Simulation summary

Sc3Pb in P63/mmc
functional: hybrid DFT (HSE06)
remark: without LO-TO splitting
highest Γ-point phonon frequency: 237 cm⁻¹

ordered Ga0.5Al0.5Te0.125Se0.875 in P3m1, +1% [11-20] uniaxial strain
functional: r2SCAN+D3(BJ)
remark: without LO-TO splitting
highest Γ-point phonon frequency: 457 cm⁻¹

NaAl2S3I in Cm, -1.5% biaxial strain in the (001) plane
functional: DFT (PBEsol)
remark: without LO-TO splitting
highest Γ-point phonon frequency: 487 cm⁻¹

Cs5CuO2Te in P4/mmm
functional: GAM
remark: without LO-TO splitting
highest Γ-point phonon frequency: 543 cm⁻¹

BaRu2Sb2 in I4/mmm
functional: DFT (PBEsol)
remark: without LO-TO splitting
highest Γ-point phonon frequency: 244 cm⁻¹

BaCaPd in P21/m
functional: DFT (PBEsol)
remark: without LO-TO splitting
highest Γ-point phonon frequency: 179 cm⁻¹

La5Ag in P4/mmm
functional: DFT (r2SCAN)
remark: without LO-TO splitting
highest Γ-point phonon frequency: 96 cm⁻¹

MnFeAl in P4/nmm
functional: hybrid DFT (HSE06)
remark: doubtful; without LO-TO splitting
highest Γ-point phonon frequency: 294 cm⁻¹

CsRbCaH4 in I4mm
functional: DFT (r2SCAN)
remark: without LO-TO splitting
highest Γ-point phonon frequency: 1095 cm⁻¹

CuIr3 in Cmmm, +1.2% [100] uniaxial strain
functional: hybrid DFT (HSE06)
remark: without LO-TO splitting
highest Γ-point phonon frequency: 219 cm⁻¹

anti-ThCr2Si2-type Gd2BiO2, biaxial ε_∥ = -2%, (001) plane
functional: DFT (r2SCAN)
remark: without LO-TO splitting
highest Γ-point phonon frequency: 535 cm⁻¹

NaMoTl2F6 in Fm-3m, -1% biaxial strain in the (111) plane
functional: PET-OMat-S (machine-learned potential)
remark: without LO-TO splitting
highest Γ-point phonon frequency: 496 cm⁻¹

Sc2NbSi2 in P4/mbm
functional: SevenNet-l3i5 (machine-learned potential)
remark: without LO-TO splitting
highest Γ-point phonon frequency: 395 cm⁻¹

NaLuRuH6 in F-43m
functional: DFT (r2SCAN)
remark: without LO-TO splitting
highest Γ-point phonon frequency: 1919 cm⁻¹

Ta5W in Cmmm
functional: PET-OMat-S (machine-learned potential)
remark: without LO-TO splitting
highest Γ-point phonon frequency: 169 cm⁻¹

ordered InP0.5As0.5 in R3m, biaxial ε_∥ = +2%, (0001) plane
functional: PET-OMat-S (machine-learned potential)
remark: without LO-TO splitting
highest Γ-point phonon frequency: 297 cm⁻¹